Formula, Symmetry, Theory, V/N [Å³ per atom]
Na2MoCl5F, Cm, r2SCAN meta-GGA, 22.7
Ca2MnO3, Immm, r2SCAN meta-GGA, 12.7